[r2SCAN] TmFe2O4 (space group R-3m): net magnetic moment excluding 4f moments = 0.00 μB per formula unit